DFT results

(2×1)-reconstructed Si(100) with one H on every dimer atom after H→F exchange of 0.8 per nm², 1.18 nm² slab cell / HSE06//r2SCAN+rVV10 (remark: r2SCAN+rVV10 missed its lab check on level shifts) / ΔE_vac vs. the unmodified surface (referenced to the potential deep in the slab) 0.21 eV
initially bare α-Al2O3(0001), after adsorbing 7.3 HF per nm², 1.37 nm² cell / HSE06//r2SCAN+rVV10 (remark: a rebuilt layer, which a real surface needn't reach) / ΔE_vac vs. the unmodified surface (referenced to the potential deep in the slab) 1.57 eV
hydroxylated anatase TiO2(001), with 4.7 terminal OH per nm², after adsorbing 3.1 HCl per nm², 1.28 nm² cell / r2SCAN+rVV10 / ΔE_vac vs. the unmodified surface (referenced to the potential deep in the slab) 0.16 eV
initially bare amorphous HfO2, after replacing 10.0 O per nm² by S, 1.20 nm² cell / r2SCAN+rVV10 (remark: a rebuilt layer, which a real surface needn't reach; one patch of a glass that a learned potential made; the slab may be too thin) / ΔE_vac vs. the unmodified surface (referenced to the potential deep in the slab) 1.49 eV
(0001)-oriented α-quartz SiO2 taken from a bare surface of siloxane bridges to a loading of 0.7 adsorbed HCl per nm², 1.44 nm² slab cell / RPBE//r2SCAN+rVV10 (remark: a rebuilt layer, which a real surface needn't reach) / ΔE_vac vs. the unmodified surface (referenced to the potential deep in the slab) -0.12 eV
hydroxylated β-Ga2O3(010) (initially 5.8 terminal and 5.8 bridging OH/nm²) with 8.7 OH/nm² replaced by F, 1.37 nm² slab cell / HSE06//r2SCAN+rVV10 (remark: a rebuilt layer, which a real surface needn't reach) / ΔE_vac vs. the unmodified surface (referenced to the potential deep in the slab) 1.76 eV
Si0.5Ge0.5(100), with OH on each dimer's Si and H on its Ge, on alternate sides of the row, after replacing 0.8 OH per nm² by Cl, 1.23 nm² cell / HSE06//r2SCAN+rVV10 (remark: one random arrangement of the alloy; r2SCAN+rVV10 missed its lab check on level shifts) / ΔE_vac vs. the unmodified surface (referenced to the potential deep in the slab) 0.54 eV
(111) surface of cubic bixbyite In2O3, initially clean, after substitution of 2 Br for each of 6.8 O atoms per nm², 1.78 nm² slab cell / RPBE//r2SCAN+rVV10 (remark: a rebuilt layer, which a real surface needn't reach) / ΔE_vac vs. the unmodified surface (referenced to the potential deep in the slab) 1.38 eV
initially clean w-ZnO(10-10) after exchanging 1.5 O per nm² for 2 F each, 1.34 nm² slab cell / r2SCAN+rVV10 / ΔE_vac vs. the unmodified surface (referenced to the potential deep in the slab) 0.42 eV
rearranged clean β-Si3N4(0001) following N → 3 Cl substitution at 0.7 sites/nm², 1.50 nm² slab cell / rev-vdW-DF2//r2SCAN+rVV10 (remark: a rebuilt layer, which a real surface needn't reach) / ΔE_vac vs. the unmodified surface (referenced to the potential deep in the slab) 0.15 eV
OH/H2O-terminated GaN(0001) (3:1, one ligand on every top Ga) after HCl adsorption at 7.6 nm⁻², 1.05 nm² slab cell / r2SCAN+rVV10 (remark: a rebuilt layer, which a real surface needn't reach; the polar slab has an unscreened field; the starting surface has a lower form) / ΔE_vac vs. the unmodified surface (referenced to the potential deep in the slab) 1.38 eV
initially clean amorphous InGaZnO4 with 0.9 O atoms per nm² each replaced by 2 F, 1.16 nm² slab cell / HSE06//r2SCAN+rVV10 (remark: one patch of a glass that a learned potential made) / ΔE_vac vs. the unmodified surface (referenced to the potential deep in the slab) -0.43 eV